Simulation summary

When a neutral Se-on-P antisite in Zn4P6N12Se (I-43m) (46-atom cell, from the pure elements) is calculated with LDA (remark: doubtful: it includes the strain energy of another functional's geometry), the formation energy is 7.44 eV.